crystal & symmetry & functional & result \\
\hline
InAl₂N₃ & Cmc2₁, #36 & r²SCAN+rVV10 & mass per unit volume 4.94 g/cc; decomposition energy (negative if stable) 5 meV atom⁻¹; atomization energy per atom 5.25 eV per atom \\
film of CoSi₂ (110) on Si₃Ge (112) [diamond structure (110)] & - & r²SCAN+rVV10 & smallest cross-interface atomic separation 2.30 Å; dipole potential step across the interface 0.169 eV \\